DFT results

| Formula | Symmetry | Case | Functional | Remark | Result |
|---|---|---|---|---|---|
| InGeTe | R-3m | Al substituting for In, 1 in 8 | rVV10 | - | theoretical E_gap (HOMO-LUMO) 0.000 eV |
| rhombohedral At3Sb | R-3, rhombohedral | nanosheet, 1 ML | rVV10 | - | conduction band minimum below the vacuum level 4.2 eV |
| monoclinic Pt6Zn5Zr | C2/m, monoclinic | neutral V_{Pt} (next to 4 Pt, 7 Zn and 1 Zr), vs. pure elements, 36 atoms/cell | r²SCAN+SOC | doubtful: it includes the strain energy of another functional's geometry | ΔEf 1.7 eV |
| rhombohedral Al3Cu3Ni(11-20) slab | R3m, rhombohedral | 6.7-Å-thick slab | DFT-r2SCAN | - | nearest-neighbor distance averaged over all atoms 2.450 Å; separation of the film's two opposite outermost atomic planes 5.605 Å; shortest interatomic distance d_min 2.332 Å |
| cubic Al4PSb3 | P-43m, cubic | - | DFT (LDA) | - | theoretical widest band gap in the vicinity of the Fermi level 0.763 eV; theoretical E_gap (HOMO-LUMO) 0.763 eV |
| rhombohedral O7PV3 | R3m, rhombohedral | - | SevenNet-l3i5 (machine-learned potential) | - | G_VRH 29.72 GPa; Hill Young's modulus EH 82.91 GPa; C11 143.6 GPa; C12 108.7 GPa; C13 124.8 GPa; C33 224.1 GPa |
| thortveitite-type O7Si2Y2 | - | - | CAM-B3LYP | - | theoretical widest band gap in the vicinity of the Fermi level 9.762 eV; theoretical E_gap (HOMO-LUMO) 9.762 eV |
| trigonal Al2CuHf2Ni3(11-20) slab | P3m1, trigonal | 6.1-Å-thick slab | DFT-HSE06 | - | workfunction 4.5 eV |
| orthorhombic HfSiW(100) slab | Pnma, orthorhombic | 3.4-Å-thick slab | DFT-PBEsol | - | workfunction 3.6 eV |
| tetragonal AlMn | P4/mmm, tetragonal | Bi_{Mn}, 6.25% Bi substitution | EV93 | - | electronic density of states near the Fermi level (within about 0.4 eV) 0.552 states/eV per atom; spin polarization near the Fermi level -34.10 %; total spin moment per cell 35.54 Bohr magnetons; max. atomic spin moment ms 2.629 Bohr magnetons |
| RbFeO6I | P312 | (11-20) surface, 5.0 Å film | DFT-HSE06 | - | magnetic moment 0.4 μB per atom |
| cubic Cu3O4Sr | Pm-3n, cubic | - | r²SCAN+SOC | - | electronic density of states near the Fermi level (within about 0.4 eV) 0.411 states/eV per atom |
| orthorhombic CaGaIr2Y | Imm2, orthorhombic | - | PET-OMAD-S (machine-learned potential) | without LO-TO splitting | highest optical phonon frequency at Γ 230 cm^-1 |
| A15 AlNb3 | Pm-3n, cubic | - | DFT-HSE06 | - | electronic density of states near the Fermi level (within about 0.4 eV) 0.994 states/eV per atom |
| B2 AlCo | Pm-3m, cubic | As_{Al}, substitution level 1/16 | DFT-PBEsol | - | a-axis length 2.826 Å; average nearest-neighbor distance at the 8-coordinate dopant site 2.402 Å; relative change in volume per atom 0.396 % |
| hexagonal CaHgSn(10-10) slab | P6_3mc, hexagonal | 8.3-Å-thick slab | r²SCAN+SOC | - | electronic density of states near the Fermi level (within about 0.2 eV) 0.535 states/eV per atom |